amorphous oxide of In and Zn in the atomic ratio 1:2, O atom (of those within 4 Å) whose 1s level changes most at an O vacancy (charge +2) | r²SCAN (remark: such values missed their lab check; a learned potential made the glass; some sites aren't minima in HSE06; some sites include a lasting rearrangement of the glass) | mean abs(C_Q) of ¹⁷O bonded to 1 In and 3 Zn (10 sites): 2.83 MHz | ⟨abs(C_Q)⟩ of ¹⁷O over 5 sites bonded to 4 Zn: 2.98 MHz
Pt (space group Fm-3m), (401) surface, unreconstructed, vicinal to (100) | r2SCAN+rVV10 on rescaled PBEsol geometries (remark: not checked against measurements) | specific surface energy: 2.45 J/m^2; vs measured: Pt (Fm-3m): mean surface energy 2.28 J/m² (polycrystal)
amorphous Ga-Zn oxide (Ga:Zn = 5:1), Ga atom (bonded to 4 O; 3.71 Å from the defect) at an O vacancy (charge 0; the missing O was bonded to 3 Ga and 1 Zn; nearest metals Ga at 1.6 Å, Ga at 1.8 Å, Ga at 2.1 Å, Zn at 2.7 Å and Ga at 3.5 Å) | LAK on r2SCAN geometries (remark: such values missed their lab check; a learned potential made the glass) | C_Q(⁷¹Ga): -32.0 MHz
β-Si<sub>3</sub>N<sub>4</sub>(0001) with a mixed termination of 6.0 NH<sub>2</sub> nm⁻² and 6.0 NH nm⁻², etch step (*N)2(*NH)SiF + HF(g) + H2O(g) → (*N)2SiF2···*NH2 + H2O(g) (HF adding across the Si-N back bond (to *NH), with H2O as the proton's relay; biaxially strained by +4%), in-plane cell area of 1.62 nm² | HSE06-D3(BJ)//r2SCAN+rVV10 (remark: r2SCAN+rVV10 missed its lab check on barriers; the saddle covers only part of the step) | forward barrier from the adsorbed state: 1.38 eV | overall activation barrier including desorption (largest uphill energy difference from any state to a later one): 1.39 eV
the reaction HCOOH* → COOH* + H* on Ru(10-15) precovered with 5.9 C2H5 per nm², 1.35 nm² cell | rev-vdW-DF2 (remark: the layer has a lower arrangement that the search missed; the search may have missed a lower arrangement of the layer) | length of the breaking C-H bond in the transition state: 1.34 Å | transition-state imaginary-mode wavenumber with immobile slab atoms, sign dropped: 336 cm-1 | transition-state net Bader charge of the adsorbate: -0.52 e | ZPE difference between transition state and initial state: -0.10 eV
gaseous MoO(NH2)2, name: diamidooxomolybdenum | binary-encounter-Bethe (BEB) theory on G0W0 levels//ωB97X-D3(BJ) (remark: not checked against measurements; a ground state's spin is unsure) | ⟨σ<sub>ion</sub> v⟩ for Maxwellian electrons at kT_e = 2 eV: 9.6e-16 m³/s | ⟨σ<sub>ion</sub> v⟩ for Maxwellian electrons at kT_e = 3 eV: 5e-15 m³/s | ⟨σ<sub>ion</sub> v⟩ for Maxwellian electrons at kT_e = 5 eV: 2.4e-14 m³/s | ⟨σ<sub>ion</sub> v⟩ for Maxwellian electrons at kT_e = 10 eV: 1e-13 m³/s
aluminum nitride (AlN), H<sub>i</sub>-Mg<sub>Al</sub> complex, charge -1, spin 1/2, about Cs symmetry, nucleus: N with 4 Al at 1.87 to 1.92 Å and 1 H at 2.14 Å, 2.14 Å from the atom with the most spin | HSE (remark: this charge is never the stable one) | integrated p spin density inside the atomic PAW sphere: 0.035 electrons
α-cristobalite SiO<sub>2</sub>(101) with a single-silanol density of 4.9 nm⁻², band of the rock of CH3 bonded to Si (mixed with the antisymmetric Si-C stretch of CH3 bonded to Si; the 3rd highest in wavenumber of 3 such; 2 modes per cell) at the reacting site before the step O-SiMe3* + Si2Cl6 → O-Si(SiCl3)Cl2* + SiMe3Cl (earlier: SiMe3(NMe2) binds at O-H and loses NMe2 as HNMe2; SiCl3 = trichlorosilyl), simulation cell of 1.6 nm² | rev-vdW-DF2 (remark: not checked against measurements; less sure, as it couples to atoms that were held) | I<sub>IR</sub> per cell (E ⊥ surface): 0.2 km/mol
wurtzite GaN (space group P63mc), Be on Ga's site next to a vacancy of Ga, net spin 2 μB at charge +2 and 1 μB at charge +1 | HSE (remark: the same atoms are lower as another defect; such energies were too low in their lab check) | vertical emission energy for radiative electron capture at charge state +2: 1.94 eV | vertical photoionisation energy for hole release from charge state +2: 1.28 eV
amorphous In-Zn oxide (In:Zn = 2:1), Zn atom (bonded to 4 O; 2.61 Å from the defect) at interstitial H (charge -1; as a hydroxyl; nearest metals In at 2.4 Å, In at 2.5 Å, Zn at 2.6 Å, In at 2.7 Å and In at 2.8 Å) | HSE06 on r2SCAN geometries (remark: such values missed their lab check; a learned potential made the glass; it may ionize in a larger cell; metals trap two of the electrons, and in HSE06 such forms are almost never as stable as charge +1; includes a lasting rearrangement of the glass) | ⁶⁷Zn C_Q: 26.3 MHz
AlH(CH<sub>3</sub>)<sub>2</sub> adsorbed on the Al/Cu-terminated (101) surface of θ-CuAl<sub>2</sub> | rev-vdW-DF2 (remark: this method missed its lab check) | adsorbate binding energy (negative = attractive): -1.37 eV | formation energy with Al(s), CH<sub>4</sub>(g) and H<sub>2</sub>(g) as reference states: 0.42 eV
cubic lead selenide (PbSe) (space group #225), cleavage along the (111) plane, cleaved between atomic layers 1.78 Å apart, one surface Se-terminated and the other Pb-terminated | r²SCAN (remark: on a k-mesh that may miss the band edges) | calculated band gap at a rigid opening of 1.05 Å: 0.37 eV | calculated band gap at a rigid opening of 1.4 Å: 0.00 eV | calculated band gap at a rigid opening of 1.9 Å: 0.00 eV | calculated band gap at a rigid opening of 2.6 Å: 0.00 eV | calculated band gap at a rigid opening of 3.6 Å: 0.00 eV
centrosymmetric tetragonal P42/nmc Hf<sub>0.5</sub>Zr<sub>0.5</sub>O<sub>2</sub> with Se on 6.25% of the anion positions, 0 GPa, Hf<sub>16</sub>Zr<sub>16</sub>O<sub>60</sub>Se<sub>4</sub> quasirandom supercell, single configuration | r2SCAN+rVV10 (remark: not checked against measurements; the tetragonal cell is distorted, and is tetragonal only on average) | ⟨ε<sub>∞</sub>⟩: 5.40
interstitial H in amorphous In-Ga-Sn-Zn oxide (In:Ga:Sn:Zn = 2:1:1:2), mean over O sites bonded to 1 Sn + 3 Zn | r²SCAN (remark: a learned potential made the glass; not checked against measurements) | energy relative to the average O site, charge +1: -0.04 eV
protonolysis reaction TiH<sub>2</sub>Br<sub>2</sub>(g) + H<sub>2</sub>(g) → TiH<sub>3</sub>Br(g) + HBr(g) | ωB97X-D3(BJ) | r_Ti–H (new bond in product 1): 1.68 Å | MBO of the newly formed Ti–H bond in product 1: 0.97 | Ti Hirshfeld charge (first product): 0.49 e | newly formed H–Br bond distance in product 2: 1.42 Å | Mayer bond index for the H-Br bond formed in the second product: 0.99
Ir(CF3COCHCOCF3)(CO) adsorbed on Ir(100), hfac: hexafluoroacetylacetonate | optB88-vdW//rev-vdW-DF2 (remark: the same calculation in rev-vdW-DF2 missed its lab check; a bond is so stretched that an adsorbate may be little more than its pieces) | ΔE<sub>f</sub> (vs. Ir(s), CH<sub>4</sub>(g), H<sub>2</sub>O(g), HF(g), H<sub>2</sub>(g)): 8.91 eV